1. strained Si(001)-2x1:H (−1.5% in-plane, negative for compression), neutral Bi atom on Si's site, 2.29 nm² simulation cell: r²SCAN+rVV10 (remark: the dopant has lost some of that site's bonds) average Bi–host bond length in the topmost atomic layer 2.67 Å